[PET-MAD-S 1.6+D3(BJ) (machine-learned potential)] Te₂Se (#160), P = 1.5 GPa (remark: without LO-TO splitting): top optical phonon = 224 cm⁻¹
[HSE06] ZnIrBa₂N (#123), uniaxial [110] strain of -2% (remark: without LO-TO splitting): top optical phonon = 793 cm⁻¹